| crystal | space group | method | transverse speed of sound in a polycrystal [km/s] | elastic Debye temperature [K] |
|---|---|---|---|---|
| trigonal Fe₂N₃ | P3̄m1, #164 | GGA-PBEsol | 4.660 | 769.6 |
| HfGeO4 | Cmmm | GGA-PBEsol | 3.808 | 569.6 |
| monoclinic GeSi₃O₈ | C2/m, #12 | GGA-PBEsol | 6.240 | 1019 |
| trigonal Al₃As₂Sb | P3m1, #156 | revPBE+D3(BJ) | 3.059 | 350.5 |